1. rhombohedral Pb₂Rb₂AsP (R3m), in the Cs₂Pb₂AsP lattice: r2SCAN+rVV10 hole mass (harmonic mean over directions) 0.489 m_e
2. trigonal intermetallic Pt₂PdMn₃ (P3m1): r²SCAN (remark: not the ground state) volume 15.2 Å³/atom
3. rhombohedral Sc₂C₃N₆ (R-3c): M06-HF calculated smallest direct gap 10.82 eV
4. rhombohedral Bi₂AsS (R-3m): r²SCAN volume 26.2 Å³/atom